According to HSE06 on r²SCAN geometries, an H atom (neighbours Ga at 1.67 Å (which has 4 O), Ga at 1.97 Å (4 O); nearest O at 2.48 and 2.58 Å) at interstitial H (charge -1; as H on metal; nearest metals Ga at 1.7 Å, Ga at 2.0 Å, Zn at 2.9 Å, Ga at 2.9 Å and Ga at 3.4 Å) in a-InGaZnO$_{4}$ (low density, 5.53 g/cc) (remark: such values missed their lab check, which had only other elements; a learned potential made the glass; usually not the lowest form at this charge; includes a lasting rearrangement of the glass) has a quadrupole coupling C_Q of ²H of 0.071 MHz and a field-gradient asymmetry η of 0.02.